{"compound": "CdZnTe2", "space_group": "Pmc21", "system": "sheared by +3% between the [100] and [001] axes", "method": "OFR2", "energy relative to the unstrained cell [meV/atom]": 1.255, "shear stress [GPa]": 0.432}
{"compound": "SiC", "space_group": "Imm2", "system": "under biaxial strain of -0.8% in the (100) plane", "method": "Tersoff (force field)", "remark": "doubtful: it relaxed to a cell whose proportions differ from the given one's by over 8%", "energy relative to the unstrained cell [meV/atom]": 3.173, "mean in-plane stress, positive in tension [GPa]": -6.108}
{"compound": "MgZnO2", "space_group": "R3m", "system": "biaxially strained by +3.6% in the (10-10) plane, cell otherwise fixed", "method": "MACE-MPA-0+D3(BJ) (machine-learned potential)", "energy relative to the unstrained cell [meV/atom]": 26.14, "mean in-plane stress, positive in tension [GPa]": 8.865}
{"compound": "Ag3AsO4", "space_group": "P-43n", "system": "biaxially strained by +3% in the (001) plane, cell otherwise fixed", "method": "PET-OMAD-S (machine-learned potential)", "energy relative to the unstrained cell [meV/atom]": 12.22, "mean in-plane stress, positive in tension [GPa]": 4.016}
{"compound": "Mg3ZnO4", "space_group": "Pmmm", "system": "+1.2% biaxial strain in the (001) plane", "method": "PBEsol", "energy relative to the unstrained cell [meV/atom]": 2.817, "mean in-plane stress, positive in tension [GPa]": 4.220}
{"compound": "Si3GeSn2", "space_group": "I-4m2", "system": "under biaxial strain of +3% in the (001) plane", "method": "r2SCAN", "energy relative to the unstrained cell [meV/atom]": 16.15, "mean in-plane stress, positive in tension [GPa]": 3.345}
{"compound": "MgTe", "space_group": "R-3m", "system": "-1% axial strain in the [11-20] direction", "method": "rVV10", "energy relative to the unstrained cell [meV/atom]": 0.357, "uniaxial stress, positive in tension [GPa]": -0.344}
{"compound": "GaAlSeS", "space_group": "P3m1", "system": "biaxially strained by -3% in the (0001) plane, cell otherwise fixed", "method": "r²SCAN+rVV10", "energy relative to the unstrained cell [meV/atom]": 19.86, "mean in-plane stress, positive in tension [GPa]": -4.832}
{"compound": "cubic CsK2Sb", "system": "under biaxial strain of -1% in the (001) plane", "method": "r2SCAN", "energy relative to the unstrained cell [meV/atom]": 0.718, "mean in-plane stress, positive in tension [GPa]": -0.261}
{"compound": "zinc-blende HgTe", "system": "+1% axial strain in the [111] direction", "method": "Stillinger-Weber (force field)", "energy relative to the unstrained cell [meV/atom]": 0.486, "uniaxial stress, positive in tension [GPa]": 0.465}
{"compound": "antiperovskite Ca3SnO", "space_group": "Pm-3m", "system": "under biaxial strain of +0.75% in the (110) plane", "method": "PET-OMat-S+D3(BJ) (machine-learned potential)", "energy relative to the unstrained cell [meV/atom]": 1.081, "mean in-plane stress, positive in tension [GPa]": 1.039}
{"compound": "1T-PtS2", "system": "under biaxial strain of +1.5% in the (10-10) plane", "method": "r²SCAN+D3(BJ)", "energy relative to the unstrained cell [meV/atom]": 2.987, "mean in-plane stress, positive in tension [GPa]": 1.705}
{"compound": "ilmenite-type MgGeO3", "space_group": "R-3", "system": "+3% biaxial strain in the (10-10) plane", "method": "MACE-MPA-0+D3(BJ) (machine-learned potential)", "energy relative to the unstrained cell [meV/atom]": 17.29, "mean in-plane stress, positive in tension [GPa]": 8.895}
{"compound": "Cd4SSe3", "space_group": "R3m", "system": "+2% biaxial strain in the (0001) plane", "method": "PBEsol", "energy relative to the unstrained cell [meV/atom]": 5.922, "mean in-plane stress, positive in tension [GPa]": 1.724}
{"compound": "Cs2Sn2Cl5I", "space_group": "Amm2", "system": "under biaxial strain of +1% in the (001) plane", "method": "r2SCAN", "energy relative to the unstrained cell [meV/atom]": 1.146, "mean in-plane stress, positive in tension [GPa]": 0.475}
{"compound": "K2Te", "space_group": "Fm-3m", "system": "+3% uniaxial strain along [001]", "method": "r2SCAN", "energy relative to the unstrained cell [meV/atom]": 2.351, "uniaxial stress, positive in tension [GPa]": 0.571}
{"compound": "chalcopyrite CdSiAs2", "system": "sheared by +1.5% between the [110] and [001] axes", "method": "r2SCAN", "energy relative to the unstrained cell [meV/atom]": 0.800, "shear stress [GPa]": 0.714}
{"compound": "PdAuIn2", "space_group": "P-3m1", "system": "biaxially strained by +3% in the (0001) plane, cell otherwise fixed", "method": "PET-OMat-S (machine-learned potential)", "energy relative to the unstrained cell [meV/atom]": 15.74, "mean in-plane stress, positive in tension [GPa]": 3.561}
{"compound": "Ge3Si7", "space_group": "R3m", "system": "under biaxial strain of +0.75% in the (0001) plane", "method": "r²SCAN-L", "energy relative to the unstrained cell [meV/atom]": 0.981, "mean in-plane stress, positive in tension [GPa]": 1.556}
{"compound": "Na2TiTeO6", "space_group": "R3", "system": "under biaxial strain of -0.8% in the (0001) plane", "method": "MACE-MPA-0 (machine-learned potential)", "energy relative to the unstrained cell [meV/atom]": 1.373, "mean in-plane stress, positive in tension [GPa]": -2.147}
{"compound": "CdHgZn2Se4", "space_group": "P-42m", "system": "+4.5% shear strain between [110] and [001]", "method": "MS-B86bl", "energy relative to the unstrained cell [meV/atom]": 4.107, "shear stress [GPa]": 1.277}
{"compound": "cooperite (PtS)", "system": "-1% axial strain in the [100] direction", "method": "rVV10", "energy relative to the unstrained cell [meV/atom]": 0.910, "uniaxial stress, positive in tension [GPa]": -1.447}
{"compound": "2H-Ge", "system": "uniaxially strained by +2% along [1-100], zero transverse strain", "method": "MACE-MPA-0 (machine-learned potential)", "energy relative to the unstrained cell [meV/atom]": 3.993, "uniaxial stress, positive in tension [GPa]": 2.656}
{"compound": "BaAuIn3", "space_group": "I4mm", "system": "+1% biaxial strain in the (110) plane", "method": "PET-MAD-S 1.6 (machine-learned potential)", "energy relative to the unstrained cell [meV/atom]": 1.384, "mean in-plane stress, positive in tension [GPa]": 0.799}
{"compound": "Te2Se", "space_group": "R3m", "system": "under biaxial strain of -1% in the (0001) plane", "method": "rev-vdW-DF2", "energy relative to the unstrained cell [meV/atom]": 1.395, "mean in-plane stress, positive in tension [GPa]": -0.725}
{"compound": "AgCd2GaTe4", "space_group": "I-42m", "system": "under biaxial strain of +1% in the (001) plane", "method": "r2SCAN", "energy relative to the unstrained cell [meV/atom]": 0.858, "mean in-plane stress, positive in tension [GPa]": 0.412}
{"compound": "L10 AuCu", "space_group": "P4/mmm", "system": "+2% uniaxial strain along [100]", "method": "rMS-RPBEl", "remark": "doubtful", "energy relative to the unstrained cell [meV/atom]": 2.277}
{"compound": "Mg3Zn3S2Te3Se", "space_group": "Cm", "system": "-2% axial strain in the [010] direction", "method": "r2SCAN", "energy relative to the unstrained cell [meV/atom]": 2.091, "uniaxial stress, positive in tension [GPa]": -1.287}
{"compound": "SiO2", "space_group": "P6322", "system": "uniaxially strained by +2.4% along [0001], zero transverse strain", "method": "non-SCC DFTB (tight binding)", "energy relative to the unstrained cell [meV/atom]": 6.468, "uniaxial stress, positive in tension [GPa]": 5.848}
{"compound": "hexagonal GaS", "system": "uniaxially strained by +3% along [11-20], zero transverse strain", "method": "SevenNet-0+D3(BJ) (machine-learned potential)", "energy relative to the unstrained cell [meV/atom]": 4.984, "uniaxial stress, positive in tension [GPa]": 2.422}
{"compound": "InGa3NP2As", "space_group": "Pmm2", "system": "under biaxial strain of +3% in the (001) plane", "method": "PBEsol", "energy relative to the unstrained cell [meV/atom]": 12.91, "mean in-plane stress, positive in tension [GPa]": 3.410}
{"compound": "orthorhombic SiS2", "system": "uniaxially strained by +3% along [100], zero transverse strain", "method": "LDA", "remark": "doubtful: it relaxed to a cell whose proportions differ from the given one's by over 8%", "energy relative to the unstrained cell [meV/atom]": 1.024, "uniaxial stress, positive in tension [GPa]": 0.462}